Computed values

Within r²SCAN+rVV10, the reaction N-H* + SiMe2(nBu)(NMe2) → N-SiMe2(nBu)* + HNMe2 (SiMe2(nBu)(NMe2) = butyl(dimethylamino)dimethylsilane) on amorphous Si₃N₄ surface with 4.3 NH₂ nm⁻² and 4.3 NH nm⁻² (2.33 nm² of surface per supercell) (remark: not checked against measurements; its edge-sharing tetrahedra may be unusually reactive; one patch of a glass that a learned potential made; the slab has a lower form) is found to have a reaction energy (from the separated reactants to the adsorbed products) of -1.04 eV, a reaction energy (from the separated reactants to the separated products) of -0.59 eV and a desorption energy of the gaseous product of 0.45 eV. Within RPBE//rev-vdW-DF2, the decomposition of adsorbed SiCl₃OCH(CH₂N(CH₃)₂)(CH₃) to adsorbed dmap and adsorbed SiCl₃ on the Ni/Si-terminated (111) surface of NiSi (dmap: 1-dimethylamino-2-propoxide) (remark: not checked against measurements) is found to have a reaction energy (each species adsorbed separately) of -0.75 eV. Within ωB97X-D3(BJ), gaseous Ga(SiHCl2)F2 is found to have a dipole moment of 2.75 D. Within LAK on r²SCAN geometries, a Ga atom (bonded to 4 O; 3.69 Å from the defect) at an O vacancy holding one H (charge +1; as H on metal; the missing O was bonded to 1 In, 1 Ga and 1 Zn; nearest metals Ga at 1.7 Å, Zn at 1.9 Å, In at 2.9 Å, Zn at 3.5 Å and Ga at 3.5 Å) in a-In–Ga–Zn–O with cation ratio In:Ga:Zn = 1:2:1 (remark: such values missed their lab check; a learned potential made the glass; includes a lasting rearrangement of the glass) is found to have a quadrupole coupling C_Q of ⁷¹Ga of 22.1 MHz. Within PBEsol, wurtzite Al0.83Sc0.17N with Ga on 16.7% of the cation sites (stress-free, one quasi-random Al32Sc8Ga8N48 cell, single domain) (remark: not checked against measurements) is found to have an elastic constant C11 of 323 GPa, an elastic constant C12 of 141 GPa, an elastic constant C13 of 120 GPa, an elastic constant C33 of 275 GPa and an elastic constant C44 of 95 GPa. Au on a lattice site in diamond cubic Si (charge +1, spin 1, about Cs symmetry, nucleus: Si with 3 Si at 2.33 to 2.38 Å and 1 Au at 2.44 Å, 2.44 Å from the atom with the most spin, mean of 2 alike) was studied in DD-PBE0 on HSE06 geometries (remark: the ground state is unsure; the isotropic part lacks core polarization), where its isotropic ²⁹Si hyperfine coupling a equals -26.9 MHz and its axial ²⁹Si hyperfine coupling b (A∥ = a + 2b) equals -12.0 MHz. Within transition-state theory on rev-vdW-DF2//r²SCAN+rVV10 (no better than guessing on published processes), the initial uptake of bis(cyclopentadienyl)ruthenium after the inhibitor butanethiol (100 Pa; a full layer wherever it stays) on TiN(100) (bare) versus OH-terminated a-SiO₂ at 4.1 per nm² (at 10 Pa precursor) (remark: this method missed its lab check on sticking probabilities; first steps on ideal surfaces, not a film's selectivity; one patch of a glass that a learned potential made; the slab has a lower form; this approach missed its lab check on selectivity; uptake on TiN(100) is rough) is found to have a log10 of the uptake rate on TiN(100) over that on SiO2 (150 °C) of -52.5, a log10 of the uptake rate on TiN(100) over that on SiO2 (250 °C) of -43.3 and a log10 of the uptake rate on TiN(100) over that on SiO2 (350 °C) of -36.9. The reaction MoCl5 → MoCl4* + Cl* at a full inhibitor layer of (dimethylamino)trimethylsilane (bound by SiMe3(NMe2) → SiC3H9* + C2H6N*; 1.3 per nm²) on clean (001) surface of C54-TiSi₂ (1.57 nm² surface unit cell, gas-phase pressure of 10 Pa) was studied in transition-state theory on r²SCAN+rVV10 (remark: not checked against measurements; from a constrained structure, not a true saddle; other bonds change too; the slab has a lower form; with estimated vibrations), where its log10 of the reverse rate constant in s⁻¹ (400 °C) equals 4.5. Within ωB97M-V//ωB97X-D3(BJ), gaseous Ti(SH)4 (name: tetrakis(sulfanyl)titanium) is found to have a change in the cation's energy on relaxing from the neutral's geometry of -0.73 eV and a change in the anion's energy on relaxing from the neutral's geometry of -0.56 eV. Within r²SCAN+rVV10, one CH4 molecule in non-crystalline SiC hydrogenated to 42 at.% H (cell formula Si₄₀C₄₄H₆₀) (site of lowest insertion energy in one supercell, nearest atom of the unperturbed glass 2.24 Å from its center, tightest contact H–H 2.03 Å, thermal motion neglected) (remark: the glass is a bond-switching model) is found to have a harmonic wavenumber of the guest with the glass held still (13th highest mode) of 220 cm-1, a harmonic wavenumber of the guest with the glass held still (14th highest mode) of 190 cm-1 and a harmonic wavenumber of the guest with the glass held still (15th highest mode) of 160 cm-1. [AuCl₂]⁻ dissolved in water (linear geom., spin mult. 1) was studied in ωB97M-V/SMD//B3LYP-D4 with 12 explicit outer waters, where its total intrinsic atomic orbital charge on the outer waters equals -0.19 e. Within r²SCAN+rVV10, layered hexagonal (held flat) AlN with Gd on 16.7% of the cation sites (stress-free, one quasi-random Al40Gd8N48 cell) is found to have a mean Bader charge of Al of 2.50 e, a mean Bader charge of Gd of 1.87 e and a mean Bader charge of N of -2.40 e. the reactant complex of the gas-phase reaction CH3C(O)OH + Si(CH3)(OSiH3)3 → CH4 + Si(OSiH3)3(OC(O)(CH3)) (singlet; second reactant: a molecular model of a methyl; surface modeled: a low-k organosilicate) was studied in ωB97X-D3(BJ), where its entropy at 298 K and 1 bar relative to the separated reactants equals -159.7 J/(mol K) and its total Hirshfeld charge on the first reactant's atoms equals 0.01 e. Within LAK with a full core hole on r²SCAN geometries, an O atom (of a hydroxyl; neighbours In at 2.12 Å (which has 7 O), In at 2.18 Å (6 O); H at 0.992 Å; 0.99 Å from the defect) at interstitial H (charge +1; as a hydroxyl; nearest metals In at 2.4 Å, In at 2.8 Å, Zn at 2.8 Å, In at 2.8 Å and In at 2.9 Å) in amorphous In-Ga-Zn oxide (In:Ga:Zn = 3:1:1) (1 eV broadening, energy scale calibrated to ZnO's measured peak) (remark: such values missed their lab check; a learned potential made the glass) is found to have an onset of the O K-edge absorption (where the cross-section reaches 0.25 Mb) of 532.97 eV, a centroid of the O K-edge absorption (over 528 to 548 eV) of 539.54 eV, a peak energy of the O K-edge absorption (1st of 4 peaks) of 534.6 eV, a peak energy of the O K-edge absorption (2nd of 4 peaks) of 536.1 eV, a peak energy of the O K-edge absorption (3rd of 4 peaks) of 539.3 eV and a peak energy of the O K-edge absorption (4th of 4 peaks) of 541.3 eV. Within ωB97X-D3(BJ), gaseous IF3⁺ (doublet, cation of: iodine trifluoride) is found to have a shortest I-F distance (center to ligand) of 1.808 Å, a longest I-F distance (center to ligand) of 1.858 Å, a smallest F-I-F angle of 85 degrees and a largest F-I-F angle of 153 degrees. The reaction [C4H9O3P]H* + MoO2Cl2 → [C4H9O3P]MoO2Cl* + HCl at a full inhibitor layer of butylphosphonic acid (bound by BuPO3H2 → PC4H10O3* + ½ H2; 5.9 per nm²), less one molecule per cell, on bare Mo(110) surface (1.54 nm² of surface per supercell) was studied in optB88-vdW//r²SCAN+rVV10 (remark: not checked against measurements; from a constrained structure, not a true saddle; the reference layer relaxed to a lower form), where its transition-state energy (relative to the separated reactants) equals 1.15 eV.